Simulation summary

CuAg4Cl5 (R3m, #160), (0001) biaxial strain, ε_∥ = +2.4%, ε_⊥ = 0
functional: PBEsol
energy difference ΔE with respect to the unstrained lattice: 4.978 meV atom⁻¹
half-trace of the in-plane stress tensor (compression negative): 1.503 GPa

ordered Ga0.75Al0.25As0.75Sb0.25 (R3m, #160), ε_biax = -2.4% in the (0001) plane
functional: N12
energy difference ΔE with respect to the unstrained lattice: 14.65 meV atom⁻¹
half-trace of the in-plane stress tensor (compression negative): -3.920 GPa

TiNbN2 (P4/mmm), -1.6% biaxial strain in the (001) plane
functional: PET-MAD-S 1.6 (machine-learned potential)
energy difference ΔE with respect to the unstrained lattice: 10.99 meV atom⁻¹
half-trace of the in-plane stress tensor (compression negative): -11.26 GPa

Co5Ir2Pt3 (P3m1, #156), ε_biax = +2.25% in the (0001) plane
functional: r2SCAN
remark: doubtful
energy difference ΔE with respect to the unstrained lattice: 17.30 meV atom⁻¹

Rb2SiSb2 (Ibam, #72), ε_biax = -0.5% in the (010) plane
functional: PBEsol
energy difference ΔE with respect to the unstrained lattice: 0.271 meV atom⁻¹
half-trace of the in-plane stress tensor (compression negative): -0.230 GPa

Cd2Co2AuRhTa2 (P-4m2, #115), ε_biax = +2% in the (110) plane
functional: PET-OMat-S (machine-learned potential)
energy difference ΔE with respect to the unstrained lattice: 9.955 meV atom⁻¹
half-trace of the in-plane stress tensor (compression negative): 4.949 GPa

Pd3Ni3Co2 (P2/m, #10), +2% uniaxial deformation along [010], cell otherwise fixed
functional: SevenNet-l3i5 (machine-learned potential)
energy difference ΔE with respect to the unstrained lattice: 4.293 meV atom⁻¹
axial stress under uniaxial loading (tensile positive): 5.204 GPa

V2GaC (P63/mmc), -1% biaxial strain in the (0001) plane
functional: CHGNet 0.3.0 (machine-learned potential)
energy difference ΔE with respect to the unstrained lattice: 1.097 meV atom⁻¹
half-trace of the in-plane stress tensor (compression negative): -1.690 GPa

IrMnSrAs2 (F222, #22), uniaxially strained by +1.6% along [001]
functional: SevenNet-l3i5 (machine-learned potential)
energy difference ΔE with respect to the unstrained lattice: 1.088 meV atom⁻¹
axial stress under uniaxial loading (tensile positive): 1.099 GPa

Cu2GeSSe2 (Cmc21, #36), +2.25% [100]/[010] shear strain
functional: r2SCAN
energy difference ΔE with respect to the unstrained lattice: 1.010 meV atom⁻¹
σ_shear: 0.704 GPa

alpha2-trititanium aluminide, +5.4% [1-100]/[0001] shear strain
functional: PBEsol
energy difference ΔE with respect to the unstrained lattice: 9.253 meV atom⁻¹
σ_shear: 3.390 GPa

Cu4P3S4 (P-1, #2), ε_biax = -2.4% in the (001) plane
functional: r2SCAN
energy difference ΔE with respect to the unstrained lattice: 6.727 meV atom⁻¹
half-trace of the in-plane stress tensor (compression negative): -2.451 GPa